Simulation summary

HSE06+D3 run on C7H7IN2S in P-1, at 2 GPa finished: computed band gap = 4.01 eV
HSE run on Ta6FeBi2 in P-62m finished: lowest ω_opt(Γ) (< 0 if imaginary) = -32.73 1/cm